Crystal & Symmetry & Case & Theory & Remark & Result & observed \\
\hline
Mn3Pt12Sn & P4/mmm & neutral Pt vacancy defect (v_{Pt}) (site 3 of 5), supercell size: 32 atoms & DFT-PBEsol & - & mean radial shift ⟨Δr⟩ of the defect's first neighbours (negative if inward) -0.040 Å; maximum host-atom displacement 0.068 Å & - \\
La2RhPdGe4 & Amm2 & (110) surface, 6.2 Å film & optB88-vdW & doubtful: it includes the strain energy of another functional's geometry & E_surf 1.18 J/m2 & - \\
La2Ir4GaAs3 & P-4m2 & - & DFT-r2SCAN & - & DOS near E_F (about ±0.4 eV) 0.530 states/eV per atom & - \\
Ru2Pt5AgAl7 & Cm & neutral Ru vacancy (site 1 of 2), 45-atom cell, from the pure elements & PET-MAD-S 1.6 (machine-learned potential) & - & defect formation enthalpy ΔH_f 1.47 eV & - \\
Pd5O8 & F-43m & - & DFT (LDA) & doubtful: the gap is so narrow that the bands may be inverted & orientationally averaged effective hole mass (harmonic average) 2.671 mₑ & - \\
Heusler NbNi2Ga & Fm-3m & - & DFT-r2SCAN & - & length of lattice vector a 5.932 Å; ρ 8.911 g/cm^3; mean nearest-neighbour (NN) spacing 2.569 Å; minimum nearest-neighbour distance 2.569 Å & a = 5.958 Å (Cu2MnAl type) \\
SrCaAg2O4 & P-1 & - & DFT (LDA) & - & atomic volume 13.6 Å^3/atom & - \\
Ta2Rh3Ni3 & Pmmm & neutral Ni-on-Rh antisite (site 1 of 3), 32-atom cell, from the pure elements & PET-OMat-S (machine-learned potential) & - & defect formation enthalpy ΔH_f 0.61 eV & - \\
NpOI & P4/nmm & 2D form, 2L & r2SCAN+D3(BJ) & doubtful & DOS near E_F (about ±0.2 eV) 1.032 states/eV per atom; near-E_F spin polarization 100 % & - \\
Pb3CdS2Se2 & R-3m & - & DFT-r2SCAN & - & orientationally averaged effective hole mass (harmonic average) 0.334 mₑ & - \\
B3 lithium chloride & - & Zn atom occupying a Li lattice site (Zn_{Li}), sublattice concentration 1/27 & N12-SX & - & calculated widest band gap in the vicinity of the Fermi level 4.439 eV; calculated HOMO-LUMO energy gap ΔE_HL 1.145 eV; net spin magnetic moment per cell 1 Bohr magnetons; maximum spin magnetic moment on a single atom 0.379 Bohr magnetons & undoped LiCl (NaCl structure, Fm-3m): band gap = 9.5 eV (approximate value) \\
ordered CaGa2.5Al1.5 & P-4m2 & neutral Ga-on-Al antisite defect (Ga_{Al}) (5-fold site), 30-atom cell, chemical potentials of the pure elements & PET-OMat-S (machine-learned potential) & - & defect formation enthalpy ΔH_f -0.28 eV & - \\
LaPbSbO6 & P312 & - & DFT-HSE06 & - & length of lattice vector a 5.448 Å; unit-cell parameter c 5.178 Å; ρ 7.035 g/cm^3; mean nearest-neighbour (NN) spacing 2.061 Å; minimum nearest-neighbour distance 1.990 Å & - \\
CdGeO3 perovskite & Pnma & - & HSEsol+SOC & - & calculated minimum direct band gap 2.912 eV & - \\
RuCo3(11-20) surface & P-6m2 & thickness t = 5.1 Å & DFT-r2SCAN & doubtful: it includes the strain energy of another functional's geometry & E_surf 2.52 J/m2 & - \\
ordered Mg0.75Hg0.25S & Cmmm & P atom occupying a S lattice site (P_{S}) (next to 2 Hg and 4 Mg), sublattice concentration 1/16 & DFT-r2SCAN & doubtful: the moment doesn't fit the electron count, so bands are partly filled on this k-mesh & net spin magnetic moment per cell 0.556 Bohr magnetons; maximum spin magnetic moment on a single atom 0.120 Bohr magnetons & - \\